DFT results

Q: What does GGA-PBE give for the (11-20) surface of W2GeSi (P-6m2) (9.4 Å film) (remark: doubtful: it includes the strain energy of another functional's geometry)?
A: The surface energy σ is 2.2 J m-2.

Task: estimate the GGA-PBEsol result for ZnCo (P-6m2).
Answer: electronic density of states near the Fermi level (within about 0.2 eV) 1.141 states/eV per atom, average Fermi velocity 2.574 10⁵ m/s, near-EF spin polarization -60.82 % and highest spin moment of any atom 1.298 μB

Q: What does WC give for AlGaNP (11-20) (P3m1) (film thickness 3.5 Å)?
A: The electron affinity (EA) is 3.1 eV.

Q: What does r²SCAN give for YIn3N4 (Pm-3m)?
A: The unit-cell edge length a is 4.732 Å.

Task: estimate the GGA-PBEsol result for MnFe5 (C2/m).
Answer: E_form 0.0 eV per atom

Task: estimate the GGA-PBE result for Si substituting for Al (next to 3 Al and 3 Mg) in BaMg2Al2 (Cm) (1 in 12).
Answer: unit-cell edge length a 13.58 Å, unit-cell edge length b 4.456 Å, c 10.26 Å, mean dopant-site bond length (CN = 6) 2.775 Å and ΔV_atom/V_atom -1.057 %

Q: What does GGA-PBEsol give for La2OSe2 (P21/c)?
A: The volume per atom is 24 Å3/atom.

Task: estimate the GGA-PBEsol result for monoclinic KO3Cl (010) (film thickness 11.2 Å).
Answer: ionization potential (IP) 6.8 eV

Q: What does r²SCAN give for neutral Li at an interstitial site in PbGe7 (Pmm2) (32-atom supercell)?
A: The electronic density of states near the Fermi level (within about 0.4 eV) is 0.130 states/eV per atom.

Q: What does LDA give for CdZnSb3I (Cc)?
A: The E_form is -0.2 eV per atom.

Q: What does GGA-PBEsol give for a neutral Sb vacancy in GeSb2Te4 (R-3m) (28-atom cell, from the pure elements)?
A: The formation energy is 0.7 eV.

Q: What does r²SCAN give for a neutral N vacancy in willemite-II Si3N4 (I-43d) (28-atom cell)?
A: The total spin magnetic moment of the cell is 1 μB and the highest spin moment of any atom is 0.049 μB.